First-principles data

Q: What does PET-OMat-S (machine-learned potential) give for Ag2InSnSb2 [R3m] (-2.25% uniaxial strain along [0001])?
A: The lowest q = 0 optical phonon frequency ν$_{opt}$ (minus sign if imaginary) is 25.88 cm-1.

Task: estimate the r2SCAN+D3(BJ) result for PoCl [C2/m] (ε$_{biax}$ = +2.25% in the (001) plane).
Answer: lowest q = 0 optical phonon frequency ν$_{opt}$ (minus sign if imaginary) 31.91 cm-1

Task: estimate the MACE-MPA-0 (machine-learned potential) result for LaYPt$_2$ [Amm2].
Answer: lowest q = 0 optical phonon frequency ν$_{opt}$ (minus sign if imaginary) 63.08 cm-1

Task: estimate the hybrid DFT (HSE06) result for Cd$_2$Ge$_2$AsP$_3$ [C2] (uniaxial strain ∥ [100]: -1%).
Answer: lowest q = 0 optical phonon frequency ν$_{opt}$ (minus sign if imaginary) 60.89 cm-1

Q: What does DFT (PBEsol) give for Ga2TaAsO8 [Cmmm] (-3.6% biaxial strain in the (010) plane, other dimensions held)?
A: The lowest q = 0 optical phonon frequency ν$_{opt}$ (minus sign if imaginary) is -108.7 cm-1, the mean clamped-ion dielectric constant is 4.740 and the long-wavelength index of refraction (isotropic average) is 2.177.

Q: What does SOGGA11 give for KAlGeO4 [I-4]?
A: The lowest q = 0 optical phonon frequency ν$_{opt}$ (minus sign if imaginary) is 90.64 cm-1.

Q: What does DFT (PBEsol) give for BaPdO$_3$ [P6$_3$mc] (+2.4% uniaxial deformation along [11$\bar{2}$0], cell otherwise fixed)?
A: The lowest q = 0 optical phonon frequency ν$_{opt}$ (minus sign if imaginary) is 57.20 cm-1, the mean clamped-ion dielectric constant is 5.604 and the long-wavelength index of refraction (isotropic average) is 2.367.

Q: What does DFT-LDA give for TlGaSSe [P6$_3$mc] (ε$_{biax}$ = +3.6% in the (0001) plane)?
A: The lowest q = 0 optical phonon frequency ν$_{opt}$ (minus sign if imaginary) is 19.53 cm-1.

Q: What does MACE-MPA-0 (machine-learned potential) give for tantalum digermanide [P6$_2$22]?
A: The lowest q = 0 optical phonon frequency ν$_{opt}$ (minus sign if imaginary) is 104.0 cm-1.

Task: estimate the hybrid DFT (HSE06) result for CdHgZn$_3$S$_3$Te$_2$ [Cm].
Answer: lowest q = 0 optical phonon frequency ν$_{opt}$ (minus sign if imaginary) 30.01 cm-1

Q: What does MACE-MPA-0 (machine-learned potential) give for Mo$_4$Rh [R$\bar{3}$m]?
A: The lowest q = 0 optical phonon frequency ν$_{opt}$ (minus sign if imaginary) is 20.36 cm-1.

Task: estimate the DFT (PBEsol) result for ordered Ga$_{0.5}$Al$_{0.5}$N [P$\bar{4}$m2] (pressure: 7.5 GPa).
Answer: lowest q = 0 optical phonon frequency ν$_{opt}$ (minus sign if imaginary) 161.7 cm-1, direction-averaged lattice contribution to the thermal conductivity at 300 K 125.2 W/m·K, lattice contribution to the thermal conductivity normal to the c axis at 300 K 145.2 W/m·K, phonon thermal conductivity along the c-axis at 300 K 85.15 W/m·K and directionally averaged lattice thermal conductivity at 300 K without isotope scattering 135.2 W/m·K

Task: estimate the hybrid DFT (HSE06) result for ordered Si$_{0.5}$Sn$_{0.5}$ [Amm2].
Answer: lowest q = 0 optical phonon frequency ν$_{opt}$ (minus sign if imaginary) 31.78 cm-1

Task: estimate the DFT (PBEsol) result for full-Heusler MnFe$_2$Si (ε$_{biax}$ = +0.8% in the (110) plane).
Answer: lowest q = 0 optical phonon frequency ν$_{opt}$ (minus sign if imaginary) 241.2 cm-1

Q: What does SevenNet-0 (machine-learned potential) give for Ta5Mo3 [Cmmm]?
A: The lowest q = 0 optical phonon frequency ν$_{opt}$ (minus sign if imaginary) is 62.27 cm-1.

Task: estimate the HSE06+D3(BJ) result for ZrTiSnS$_6$ [P3m1] (uniaxial strain ∥ [11$\bar{2}$0]: +2%).
Answer: lowest q = 0 optical phonon frequency ν$_{opt}$ (minus sign if imaginary) 29.61 cm-1

Task: estimate the DFT (PBEsol) result for Rb$_2$Li$_2$CaZnSe$_4$ [C222] (+2.25% shear deformation between [010] and [001]).
Answer: lowest q = 0 optical phonon frequency ν$_{opt}$ (minus sign if imaginary) 44.52 cm-1, mean clamped-ion dielectric constant 4.535 and long-wavelength index of refraction (isotropic average) 2.130

Q: What does PET-MAD-S 1.6 (machine-learned potential) give for ordered Mg$_{0.8}$Zn$_{0.2}$O [C2/m]?
A: The lowest q = 0 optical phonon frequency ν$_{opt}$ (minus sign if imaginary) is 155.7 cm-1, the direction-averaged lattice contribution to the thermal conductivity at 300 K is 13.93 W/m·K and the directionally averaged lattice thermal conductivity at 300 K without isotope scattering is 14.52 W/m·K.

Task: estimate the DFT (PBEsol) result for HfCu$_6$Ga [P4/mmm].
Answer: lowest q = 0 optical phonon frequency ν$_{opt}$ (minus sign if imaginary) 84.83 cm-1

Q: What does DFT (r2SCAN) give for RbLiTeI$_6$ [P312]?
A: The lowest q = 0 optical phonon frequency ν$_{opt}$ (minus sign if imaginary) is 22.20 cm-1, the mean clamped-ion dielectric constant is 4.274, the long-wavelength index of refraction (isotropic average) is 2.067 and the n$_e$ − n$_o$ is -0.302.

Q: What does PET-OMat-S (machine-learned potential) give for c-trizirconium tetranitride (ε$_{biax}$ = +1% in the (110) plane)?
A: The lowest q = 0 optical phonon frequency ν$_{opt}$ (minus sign if imaginary) is 113.9 cm-1.

Q: What does SevenNet-l3i5+D3(BJ) (machine-learned potential) give for GeSbS$_3$ [R$\bar{3}$] (in the GeSbSe$_3$ lattice)?
A: The lowest q = 0 optical phonon frequency ν$_{opt}$ (minus sign if imaginary) is 37.70 cm-1.

Q: What does DFT (PBEsol) give for CuGa$_4$AlTe$_8$ [P$\bar{4}$2m]?
A: The lowest q = 0 optical phonon frequency ν$_{opt}$ (minus sign if imaginary) is 42.85 cm-1.

Q: What does DFT (PBEsol) give for CdBe$_4$S$_2$Se$_3$ [Imm2] (uniaxial strain ∥ [010]: +3%)?
A: The lowest q = 0 optical phonon frequency ν$_{opt}$ (minus sign if imaginary) is 50.13 cm-1, the mean clamped-ion dielectric constant is 6.227 and the long-wavelength index of refraction (isotropic average) is 2.495.

Task: estimate the DFT (r2SCAN) result for RbK₄AuSb₂ [R3̄m, no. 166].
Answer: lowest q = 0 optical phonon frequency ν$_{opt}$ (minus sign if imaginary) 37.80 cm-1, mean clamped-ion dielectric constant 5.973 and long-wavelength index of refraction (isotropic average) 2.444

Q: What does PET-MAD-S 1.6 (machine-learned potential) give for Sr$_2$Zn$_2$Al [Immm]?
A: The lowest q = 0 optical phonon frequency ν$_{opt}$ (minus sign if imaginary) is 83.66 cm-1.

Q: What does DFT (r2SCAN) give for Sr₂OIBr [Ima2] (-0.75% (100) biaxial strain)?
A: The lowest q = 0 optical phonon frequency ν$_{opt}$ (minus sign if imaginary) is 43.34 cm-1, the mean clamped-ion dielectric constant is 3.406 and the long-wavelength index of refraction (isotropic average) is 1.845.

Q: What does DFT (r2SCAN) give for iron tetranitride [P$\bar{1}$] (biaxially strained by -3% in the (001) plane, cell otherwise fixed)?
A: The lowest q = 0 optical phonon frequency ν$_{opt}$ (minus sign if imaginary) is 364.4 cm-1.

Task: estimate the r2SCAN+D3(BJ) result for Li$_2$LaAlO$_4$ [I$\bar{4}$2m] (ε$_{biax}$ = +2.4% in the (110) plane).
Answer: lowest q = 0 optical phonon frequency ν$_{opt}$ (minus sign if imaginary) 168.3 cm-1, mean clamped-ion dielectric constant 3.530 and long-wavelength index of refraction (isotropic average) 1.879

Q: What does DFT (r2SCAN) give for β-tellurium(VI) oxide (uniaxial strain ∥ [0001]: +3%)?
A: The lowest q = 0 optical phonon frequency ν$_{opt}$ (minus sign if imaginary) is 218.5 cm-1, the mean clamped-ion dielectric constant is 4.670 and the long-wavelength index of refraction (isotropic average) is 2.161.

Task: estimate the GFN1-xTB (tight binding) result for In$_6$As$_5$Sb [P$\bar{4}$m2].
Answer: lowest q = 0 optical phonon frequency ν$_{opt}$ (minus sign if imaginary) -27.45 cm-1

Task: estimate the r2SCAN+D3(BJ) result for GeTiO4 [Cc] (on the lattice of GeSiO4).
Answer: lowest q = 0 optical phonon frequency ν$_{opt}$ (minus sign if imaginary) 10.73 cm-1, mean clamped-ion dielectric constant 3.164 and long-wavelength index of refraction (isotropic average) 1.779